PBEsol run on Rb2AgRhCl6 (rubidium silver rhodium chloride), (10-10)-oriented film, ≈12-Å-thick layer, indices in the ordered crystal's lattice basis finished: electron affinity = 3.45 eV
r2SCAN run on intermetallic ScMnPt2 (space group P4/mmm, No. 123), iron at the manganese position (FeMn), 1/8 substitution finished: lattice constant a = 4.107 angstrom, unit cell dimension c = 3.747 angstrom, doped-site bond distance d_avg, averaged over the 12 nearest neighbours = 2.804 angstrom, atomic volume change ΔΩ/Ω0 = -0.451 %
HISS run on wolframite-type FeVO4 (space group P2/c), (001) surface, 9.5 Å film (remark: not the ground state) finished: highest spin moment of any atom = 4.126 μB
HISS run on intermetallic Ir2Rh(001) slab (space group Immm, No. 71), thickness t = 12.1 Å finished: computed bandgap = 0.00 eV
WC run on Mg5Sc4 (space group I4/mmm), In substituting for Mg (next to 8 Mg and 4 Sc), 20% In finished: density of electronic states g(E) within roughly 0.4 eV on either side of the Fermi level = 0.930 states/eV per atom
r2SCAN run on FO3SeY (space group P2_1/c, No. 14), gallium at the selenium position (GaSe), 1/4 substitution finished: net spin magnetisation per cell = 1 μB, highest spin moment of any atom = 0.279 μB
r2SCAN+SOC run on Sn3Ge13 (tin germanide) (space group Cm, No. 8), indium at the tin position (InSn) (site 1 of 3), 1/6 substitution (remark: doubtful: it includes the strain energy of another functional's geometry) finished: ΔE_sub = 0.25 eV
r2SCAN run on Zr2TiN (space group P63/mmc), (11-20) surface, 4.8 Å film finished: surface energy = 2.02 J m-2
r2SCAN run on NbAs2 (space group C2/m), Fe substituting for As (8-fold site), 1 in 24 finished: lattice constant a = 9.379 angstrom, b lattice parameter = 3.409 angstrom, unit cell dimension c = 7.844 angstrom, doped-site bond distance d_avg, averaged over the 8 nearest neighbours = 2.817 angstrom, atomic volume change ΔΩ/Ω0 = -0.192 %
TASK run on intermetallic Hf3Pd2In3(10-10) slab (space group P-62m, No. 189), thickness t = 12.9 Å finished: E_vac − EF = 3.79 eV
HSE06 run on intermetallic La2Pd3ZnSn4 (space group C222, No. 21) finished: density of electronic states g(E) within roughly 0.4 eV on either side of the Fermi level = 0.351 states/eV per atom
PET-MAD-S 1.6 (machine-learned potential) run on Cu6S4Se3TeV2 (space group Cm, No. 8) finished: Voigt–Reuss–Hill shear modulus = 23.66 GPa, E_Hill = 59.93 GPa, maximum zone-centre vibrational frequency of the computational cell = 431.2 cm⁻¹, energy of mixing ΔE_mix (reference states: Cu3VS2Te2 and Cu3VS2Se2, both in space group Cmm2) = -0.130 meV/atom, VRH Poisson's ratio = 0.267, longitudinal sound velocity vl (polycrystalline) = 3.947 km s⁻¹
r2SCAN+rVV10 run on Bi4Se3S5 (space group Cm) finished: computed bandgap = 1.23 eV
r2SCAN run on millerite (NiS) (space group R3m), (11-20) surface, 14.1 Å film finished: density of electronic states g(E) within roughly 0.2 eV on either side of the Fermi level = 0.348 states/eV per atom
PBEsol run on CsNaPo (space group P4/nmm, No. 129) finished: Debye temperature from elastic constants = 115.5 K
r2SCAN run on HfPtSi2 (hafnium platinum silicide) (space group Pmn2_1, No. 31), (010) slab, thickness t = 17.1 Å finished: E_vac − EF = 3.82 eV
r2SCAN run on CdZnS2 (cadmium zinc sulfide) (space group P-4m2, No. 115) finished: volume = 22.3 Å3/atom
PBEsol run on ZrRhAs (zirconium rhodium arsenide) (space group P31m, No. 157), neutral arsenic-on-rhodium antisite defect (AsRh), 27-atom supercell, elemental reference states finished: defect formation enthalpy ΔHf = 2.22 eV
r2SCAN+rVV10 run on Ca2Nb2O7 (calcium niobium oxide) (space group C2/m, No. 12), (110) slab, thickness t = 5.5 Å finished: electron affinity = 2.73 eV
PBEsol run on Hg2MgSTe3Zn (space group Pm, No. 6) finished: Voigt–Reuss–Hill shear modulus = 15.27 GPa, E_Hill = 41.03 GPa, maximum zone-centre vibrational frequency of the computational cell = 325.3 cm⁻¹, energy of mixing ΔE_mix (reference states: MgZn3STe3 and MgHg3STe3, both in space group Pm) = 2.400 meV/atom, VRH Poisson's ratio = 0.343, longitudinal sound velocity vl (polycrystalline) = 3.189 km s⁻¹
PBEsol run on GaAl4AsSb4 (space group Imm2) finished: directionally averaged hole effective mass (harmonic mean) = 0.150 m0, Voigt–Reuss–Hill shear modulus = 30.77 GPa, E_Hill = 77.96 GPa, VRH Poisson's ratio = 0.267, empirically predicted hardness HV = 4.646 GPa
optPBE-vdW run on intermetallic Hf2NbAl (space group P4/mmm, No. 123), neutral aluminum-on-hafnium antisite defect (AlHf), 32-atom supercell, elemental reference states (remark: doubtful: it includes the strain energy of another functional's geometry) finished: defect formation enthalpy ΔHf = -0.50 eV
SOGGA11 run on intermetallic Ti3TaCo8 (space group P-4m2, No. 115) finished: density of electronic states g(E) within roughly 0.4 eV on either side of the Fermi level = 1.431 states/eV per atom, highest spin moment of any atom = 0.000 μB
LDA run on cubic Laves phase Co2Zr, neutral cobalt vacancy (VCo), 24-site supercell finished: density of electronic states g(E) within roughly 0.4 eV on either side of the Fermi level = 1.310 states/eV per atom